DFT results

When Ru$_{2}$CaGe$_{2}$ (space group I4/mmm) is calculated with r²SCAN, the ΔH$_{f}$ is -0.6 eV/atom.

We ran r²SCAN on Mn$_{4}$MoC$_{2}$ (space group C2/c) and found that its ΔH$_{f}$ is 0.0 eV/atom.

We ran PBEsol on Al$_{5}$PdFe$_{3}$Li (space group R3m) and found that its ΔH$_{f}$ is -0.4 eV/atom.

When MoSnAu$_{2}$S$_{6}$ (space group P1) is calculated with r2SCAN+rVV10, the ΔH$_{f}$ is -0.4 eV/atom.

We ran r²SCAN on Au$_{4}$SrS$_{3}$ (space group P4/nmm) and found that its ΔH$_{f}$ is -0.5 eV/atom.

We ran r²SCAN on PbCo (space group Immm) and found that its ΔH$_{f}$ is 0.1 eV/atom.

We ran r2SCAN+rVV10 on β-antimony(III,V) oxide (non-spin-polarized) and found that its ΔH$_{f}$ is -1.6 eV/atom. Experimentally, Sb2O4 (cervantite, Pna21) has a formation enthalpy of -907.5 kJ/mol (298.15 K).

When FeNiAs (space group P4/nmm) is calculated with PBEsol, the ΔH$_{f}$ is -0.2 eV/atom.

When Bi2Cu2O5 (space group Pna21) is calculated with r2SCAN+rVV10, the ΔH$_{f}$ is -1.0 eV/atom.

We ran r²SCAN on GaWSi (space group P-1) (non-spin-polarized) and found that its ΔH$_{f}$ is -0.1 eV/atom.

We ran r2SCAN+rVV10 on ZrPb$_{3}$O$_{5}$ (space group P2$_{1}$/c) and found that its ΔH$_{f}$ is -2.1 eV/atom.

We ran r2SCAN+rVV10 on Sn2VO4F (space group P-1) and found that its ΔH$_{f}$ is -2.1 eV/atom.

We ran r²SCAN on LiTmO$_{2}$ (lithium thulium oxide) (space group I4$_{1}$/amd) and found that its ΔH$_{f}$ is -3.3 eV/atom.

We ran r²SCAN on Au$_{4}$Ag$_{12}$Te$_{7}$Se (space group P1) and found that its ΔH$_{f}$ is -0.1 eV/atom.

When RuAu$_{2}$O$_{5}$ (space group Pbam) is calculated with r²SCAN, the ΔH$_{f}$ is -0.5 eV/atom.

When RuSi2O6 (space group P21/c) is calculated with r²SCAN, the ΔH$_{f}$ is -2.3 eV/atom.

When Ni3Cu4Si6 (space group P-4m2) (no spin) is calculated with r²SCAN, the ΔH$_{f}$ is -0.1 eV/atom.

We ran r2SCAN+rVV10 on La$_{2}$SiN$_{2}$S$_{2}$ (space group P2$_{1}$) and found that its ΔH$_{f}$ is -1.8 eV/atom.

When HoMnPS (space group P3m1) is calculated with r2SCAN+rVV10, the ΔH$_{f}$ is -1.5 eV/atom.

When delafossite copper indium oxide is calculated with r²SCAN, the ΔH$_{f}$ is -1.3 eV/atom.

When HfRhAg$_{2}$O$_{5}$ (space group P-1) is calculated with r²SCAN, the ΔH$_{f}$ is -1.6 eV/atom.

We ran r2SCAN+U on Zr$_{2}$AlMnO$_{5}$N (space group P31m) and found that its ΔH$_{f}$ is -2.9 eV/atom.

When FeNiCs$_{2}$O$_{4}$ (space group P2$_{1}$) is calculated with r2SCAN+U, the ΔH$_{f}$ is -1.5 eV/atom.

When Cu$_{3}$Ti$_{3}$Sb$_{4}$ (space group P-3m1) is calculated with r2SCAN+rVV10, the ΔH$_{f}$ is -0.2 eV/atom.